First-principles data

With r2SCAN, we obtain for orthorhombic perovskite cupric selenite(001) (O-terminated, with 2 O beneath, from the bulk band edges) an electron affinity (EA) of 5.04 eV.
Calculations on N substituting for Si in Ba3CaSi2 in Ibam with r2SCAN with HSE06 band edges (remark: further charges may be stable) yield an unpaired electron count at charge 0 of 1.
With r2SCAN, we obtain for LiPd2Tl(101) in I4/mmm (terminated by half a plane of Li, with Pd beneath) a WF of 3.32 eV.
With r2SCAN with HSE06 band edges, we obtain for Cu substituting for Mg in H7LiMg2Ru in P6_3/mmc (atomic chemical potentials pinned by the products of host decomposition) (remark: further charges may be stable) a formation energy (charge +3, Fermi level at VBM) of -2.21 eV, a formation energy (charge +2, Fermi level at VBM) of -0.94 eV, a formation energy (charge +1, Fermi level at VBM) of 0.08 eV, a formation energy (charge 0, Fermi level at VBM) of 3.42 eV, a formation energy (charge -1, Fermi level at VBM) of 5.13 eV and a formation energy (charge -3, Fermi level at VBM) of 14.51 eV.
Calculations on Al2MnTe4(001) in I-42m (terminated by half a plane of Mn, with 2 Te beneath, from the bulk band edges) with r2SCAN+rVV10 yield an electron affinity (EA) of 4.51 eV.
With HSE06, we obtain for C4H4O4Pb in P2_1/c a calculated Eg (1L) of 4.69 eV.
Calculations on InMg2Pd(102) in P4/mmm (Mg-terminated, with PdIn beneath) with r2SCAN yield an azimuthally averaged tensile surface stress of 1.7 N/m.
With r2SCAN with HSE06 band edges, we obtain for interstitial Mg in Mg3O4Zn in P-43m (in the growth limit that most favours this defect) (remark: further charges may be stable) a formation energy with the Fermi level at midgap of 2.21 eV.
Calculations on an Y vacancy in Y2WO6 (yttrium oxytungstate) in P2_12_12_1 (at (0.02, 0.1, 0.47), Wyckoff 4a) with r2SCAN with HSE06 band edges yield a (2-/3-) thermodynamic transition level above the valence band edge of 2.12 eV and a (2-/3-) thermodynamic transition level below the conduction band edge of 2.87 eV.
Calculations on an excess electron self-trapped as a small polaron in Ba2Si (dibarium silicide) in Pnma with r2SCAN (remark: no self-trapped carrier was found) yield a polaron self-trapping energy of 0.00 eV.
Calculations on In11La5Ni6(110) in Cmmm (In-terminated, with La and Ni beneath) with r2SCAN yield a WF of 3.37 eV.
Calculations on Ag3PSe4(010) in Pmn2_1 (terminated by 2 Se, with 2 Ag beneath, from the bulk band edges) with r2SCAN yield an electron affinity (EA) of 4.55 eV.
Calculations on antifluorite dimagnesium germanide(331) in Fm-3m (Mg-terminated, with Ge beneath) with r2SCAN yield an azimuthally averaged tensile surface stress of 0.4 N/m.
With r2SCAN, we obtain for a C–Al defect pair (C_Ga–Al_Ga) in α-gallium mononitride an E(d = 4.5 Å) − E(nearest pair) for q = +1 (lowest found) of -0.09 eV.
With r2SCAN with HSE06 band edges, we obtain for La on Ba's site in BaLa2In2O7 in P42/mnm a (+/0) thermodynamic transition level above the valence band edge of 4.07 eV and a (+/0) thermodynamic transition level below the conduction band edge of 0.01 eV.
Calculations on a silicon–nitrogen divacancy (V_Si–V_N) in sinoite (disilicon dinitride oxide) with HSE06 (remark: v_N–v_Si(-3) can rearrange into a lower defect; v_N–v_Si(-3) may not be converged; v_N–v_Si can rearrange into a lower defect; v_N can rearrange into a lower defect; the host may rearrange around v_Si(-2); v_Si can rearrange into a lower defect) yield a pair binding energy (positive if bound) for V_N^- + V_Si^2- ⇌ (V_N–V_Si)^3- of 5.06 eV.
With r2SCAN, we obtain for sigma-AlTa2(100) (Al-terminated, with 2 Ta beneath) an azimuthally averaged tensile surface stress of 2.2 N/m.
Calculations on the (001) surface of ZrCo2Si2 in I4/mmm (ending in half a plane of Zr over Si) with r2SCAN yield an azimuthally averaged tensile surface stress of 0.9 N/m.
With HSE06, we obtain for a Zn–La defect pair (Zn_Al–La_Al) in corundum (aluminum(III) oxide) (remark: shallow levels aren't counted) a q_min (most negative stable charge) of -1 e.
With r2SCAN, we obtain for CoErGa5(001) in P4/mmm (terminated by 2 Ga, with Co beneath and, on the other side, ErGa-terminated, with 2 Ga beneath) a surface energy γ̄ (mean of top and bottom surfaces) of 1.20 J/m² and a half the trace of the mean surface stress tensor (tensile positive) of 1.9 N/m.
Calculations on a F–Hf defect pair (F_i–Hf_In) in bixbyite diindium trioxide in Ia-3 with r2SCAN (remark: Hf_In–F_i can rearrange into a lower defect; F_i can rearrange into a lower defect) yield a pair binding energy (positive if bound) for Hf_In^+ + F_i^0 ⇌ (Hf_In–F_i)^+ of 0.49 eV and a pair binding energy (positive if bound) for Hf_In^+ + F_i^- ⇌ (Hf_In–F_i)^0 of 0.73 eV.
With r2SCAN+rVV10, we obtain for the (110) surface of PbTe2 in Pa-3 (ending in half a plane of Pb2Te2 over Te) a surface energy γ̄ (mean of top and bottom surfaces) of 0.45 J/m² and a half the trace of the mean surface stress tensor (tensile positive) of 0.3 N/m.
Calculations on the (10-14) surface of La2Fe2I in P63/mmc (ending in Fe2I over 2 La) with r2SCAN+rVV10 yield a vertical relaxation of surface iron (negative towards the centre of the slab) of -0.20 Å and a vertical relaxation of surface iodine (negative towards the centre of the slab) of 0.09 Å.
Calculations on a P vacancy in Li4P2Sr in R-3m with r2SCAN with HSE06 band edges (remark: further charges may be stable) yield a (2+/+) thermodynamic transition level above the valence band edge of 0.53 eV, a (2+/+) thermodynamic transition level below the conduction band edge of 1.12 eV, a (+/0) thermodynamic transition level above the valence band edge of 1.62 eV and a (+/0) thermodynamic transition level below the conduction band edge of 0.03 eV.
Calculations on F on O's site in monoclinic AlNbO4 in C2/m (site 4i at 0.37 0 0.81, in the growth that favours it most) with r2SCAN with HSE06 band edges (remark: further charges may be stable) yield a formation energy with the Fermi level at midgap of -0.89 eV.
With r2SCAN with HSE06 band edges, we obtain for Eu substituting for Li in LiAuF4 (lithium tetrafluoroaurate) in C2/c a ZPL energy for electron capture by the +2 charge state of 2.67 eV, a relaxation energy for electron capture in charge state +2 of 0.45 eV, an average phonon energy for electron capture in charge state +2 of 55 meV, a lower bound on the Huang–Rhys factor S for electron capture in charge state +2 of 8.2, a classical electron capture barrier for charge state +2 of 2.73 eV and a photoluminescence peak energy for radiative recombination of a conduction-band electron with the defect in charge state +2 of 2.22 eV.
With r2SCAN+rVV10 with HSE06 band edges, we obtain for a Te-on-Bi antisite in Bi2O10Te2W in C2/c a zero-phonon transition energy for hole capture by the q = -3 defect of 2.58 eV, a relaxation energy E_rel (hole capture, initial charge -3) of 0.85 eV, a mean phonon energy of the q → q + 1 hole-capture transition with q = -3 of 38 meV, a classical hole capture barrier (q = -3) of 0.88 eV, an emission peak energy for radiative hole capture in charge state -3 of 1.73 eV and a photoluminescence linewidth at 300 K for recombination of a valence-band hole with the defect in charge state -3 of 0.53 eV.
With r2SCAN, we obtain for a neutral B vacancy in Mo3B2 in P4/mbm (B-rich) an unrelaxed defect formation energy of 1.60 eV and a total magnetic moment change ΔM of 0.0 Bohr magnetons.
Calculations on Fe2O5Rb4(11-1) in C2/c (RbO-terminated, with Rb beneath) with r2SCAN+U yield a local magnetic moment of the topmost Fe atoms of 3.60 Bohr magnetons.
Calculations on C15 Co2Zr(111) (terminated by half a plane of Zr, with 3 Co beneath) with r2SCAN yield a WF of 3.28 eV.
With r2SCAN, we obtain for HoIr2Si2(001) in I4/mmm (terminated by half a plane of Ho, with Si beneath) a surface energy of 1.77 J/m².
Calculations on a random substitutional alloy of Mn0.062Sn0.938S in Pnma with r2SCAN+rVV10 yield an enthalpy of mixing of 27.7 meV per atom, a regular-solution interaction parameter of 0.946 eV per shared site, a spin magnetisation per atom of 0.00 μ_B/atom, a crystal density of 5.01 g/cm³ and a relative volume deviation from Vegard's law of 1.2 %.